First-principles data

Formula & Case & Functional & Remark & Trap energy ET − EV for the +1/0 transition, with respect to the In0.5Ga0.5As valence band [eV] \\
\hline
As on Ga's site near the interface of Al2O3 on cation-terminated In0.5Ga0.5As(001) & 3.1 Å into the In0.5Ga0.5As from interface 1, the upper cation-terminated (001) face of In0.5Ga0.5As against Al2O3 & hybrid DFT (HSE06) & one site in one model; the defect moves or rebonds away from this site; this method missed its lab check & 0.43 \\